Relaxed structures from a DFT study of Ti on Si's site next to interstitial C in SiC (P63mc); 4H polytype, on the quasi-cubic site of Si

They can include metastable forms, forms that only their symmetry keeps from distorting, and reference structures, such as a clean host or a free molecule. Many lattices were held, and may come from another functional. Learned potentials proposed many of the starting structures, and made any amorphous part.

A supercell with the defect (81 C, 79 Si and 1 Ti atoms, charge +1, net moment 1 μB), relaxed in HSE06:
161
Lattice="-6.1558 10.6622 0 7.6948 -2.6655 -10.0772 -12.3116 -5.3311 0" pbc="T T T"
Si -0.014 -5.34 -10.071
Si 4.629 -2.648 -10.07
Si -9.224 -0.002 -10.073
Si -10.761 2.67 -10.073
Si -4.631 2.655 -10.071
Si 0.026 5.33 -10.068
Si -4.618 -2.664 -10.033
C -6.164 -5.351 -8.198
C -3.077 -5.349 -8.198
C -7.721 -2.662 -8.201
C -1.519 -2.66 -8.196
C 1.547 -2.667 -8.195
C 4.622 -2.67 -8.192
C -9.234 0 -8.185
C -6.173 0.01 -8.198
C -3.063 0.016 -8.196
C 0 0.002 -8.188
C 3.075 -0.002 -8.188
C -10.769 2.665 -8.186
C -7.698 2.663 -8.19
C -4.619 2.665 -8.187
C -1.538 2.675 -8.195
C 1.53 2.668 -8.192
C -6.156 5.33 -8.187
C -3.072 5.331 -8.222
C 0.007 5.336 -8.188
C -4.621 -2.666 -8.067
Si -4.62 -6.225 -7.557
Si -6.238 -3.598 -7.567
Si -3.012 -3.594 -7.574
Si 0.016 -3.556 -7.558
Si -7.703 -0.891 -7.557
Si -1.535 -0.885 -7.557
Si 1.537 -0.89 -7.559
Si 4.605 -0.902 -7.555
Si -4.619 -0.809 -7.574
Si -9.234 1.775 -7.554
Si -6.164 1.783 -7.554
Si -3.071 1.794 -7.556
Si -0.005 1.78 -7.559
Si 3.055 1.774 -7.557
Si -7.693 4.431 -7.554
Si -4.612 4.444 -7.566
Si 1.539 4.441 -7.554
Si -1.535 4.45 -7.566
Si -3.073 7.101 -7.569
Si 0.005 7.109 -7.556
C -7.726 -6.264 -5.665
C -6.345 -3.661 -5.711
C -2.905 -3.65 -5.705
C -9.29 -3.56 -5.664
C -10.779 -0.889 -5.659
C -7.703 -0.895 -5.659
C -1.54 -0.887 -5.659
C 1.532 -0.895 -5.666
C -4.616 -0.688 -5.705
C -12.308 1.777 -5.662
C -9.237 1.775 -5.659
C -6.171 1.797 -5.66
C -3.059 1.818 -5.665
C -0.018 1.78 -5.664
C -10.78 4.441 -5.659
C -7.684 4.42 -5.661
C -4.613 4.442 -5.67
C -1.533 4.46 -5.67
C -6.113 7.107 -5.668
C -3.071 7.091 -5.675
Ti -4.607 -2.657 -5.481
Si -6.202 -5.376 -5.048
Si -7.758 -2.683 -5.048
Si -1.479 -2.666 -5.042
Si -12.31 0.008 -5.038
Si -9.243 0 -5.037
Si -6.18 0.03 -5.042
Si 0.004 0.005 -5.042
Si 3.065 -0.008 -5.046
Si -3.05 0.055 -5.041
Si -10.773 2.661 -5.037
Si -7.698 2.664 -5.038
Si -4.618 2.671 -5.044
Si -1.532 2.694 -5.042
Si 1.509 2.668 -5.037
Si -9.218 5.298 -5.043
Si -6.149 5.33 -5.045
Si -3.077 5.327 -5.042
Si -4.589 7.992 -5.047
Si -1.545 7.97 -5.041
C -3.975 -2.295 -3.541
C -9.245 -5.343 -3.154
C -5.062 -2.922 -3.235
C -7.796 -2.683 -3.153
C -4.622 2.662 -3.152
C -12.374 5.25 -3.154
C -6.157 5.329 -3.153
C -4.57 7.989 -3.157
C -10.807 -2.66 -3.143
C -12.308 0.012 -3.144
C -9.24 0.001 -3.141
C -6.155 -0.014 -3.148
C 0.015 0.01 -3.149
C -3.011 0.117 -3.147
C -13.857 2.632 -3.147
C -10.769 2.663 -3.142
C -7.694 2.666 -3.148
C -1.524 2.711 -3.148
C -9.242 5.34 -3.149
C -3.081 5.322 -3.148
C -7.558 7.997 -3.148
Si -7.727 -4.463 -2.517
Si -10.768 -4.437 -2.52
Si -9.291 -1.773 -2.514
Si -6.349 -1.753 -2.493
Si -12.314 -1.748 -2.505
Si -2.742 -1.585 -2.468
Si -13.854 0.87 -2.508
Si -10.775 0.892 -2.507
Si -7.701 0.896 -2.516
Si -4.606 0.896 -2.509
Si -1.485 0.965 -2.514
Si -15.37 3.544 -2.52
Si -12.333 3.5 -2.514
Si -9.228 3.546 -2.516
Si -6.154 3.555 -2.521
Si -3.083 3.555 -2.519
Si -10.845 6.04 -2.494
Si -7.68 6.227 -2.511
Si -4.612 6.217 -2.523
Si -6.06 8.894 -2.514
C -10.767 -4.441 -0.626
C -12.311 -1.764 -0.598
C -9.24 -1.775 -0.619
C -6.167 -1.778 -0.633
C -13.847 0.881 -0.6
C -10.776 0.888 -0.599
C -7.691 0.892 -0.625
C -4.611 0.887 -0.62
C -1.522 0.898 -0.624
C -12.313 3.545 -0.62
C -15.385 3.553 -0.626
C -9.228 3.556 -0.625
C -6.154 3.555 -0.624
C -3.079 3.552 -0.623
C -13.854 6.216 -0.623
C -10.779 6.208 -0.633
C -7.693 6.225 -0.622
C -4.619 6.222 -0.629
C -9.2 8.902 -0.637
C -6.135 8.892 -0.62
Si -10.774 -2.671 -0.002
Si -9.228 0.002 -0.002
Si -6.154 0.007 -0.001
Si -13.857 2.664 -0.002
Si -10.767 2.67 -0.001
Si -7.691 2.668 0
Si -4.618 2.667 0.001
Si -1.541 2.667 0
Si -15.393 5.326 0
Si -9.225 5.329 -0.001
Si -6.155 5.331 -0.002
Si -3.09 5.329 -0.006
Si -10.766 7.998 -0.041
